Calculated properties

BiCl6Li2Tl (No. 148) / r²SCAN+rVV10 / conduction-band effective mass parallel to the ab plane 0.84 mₑ / conduction-band effective mass along c 1.8 mₑ